Calculated properties

- TaNi5Cu2 [#139]: r2SCAN elongation of the equilibrium shape 1, flatness of the equilibrium shape 1.22, mean surface energy of the equilibrium shape 2.251 J/m², formation energy of a 5 nm particle 0.058 eV per atom, sphericity of the equilibrium shape 0.93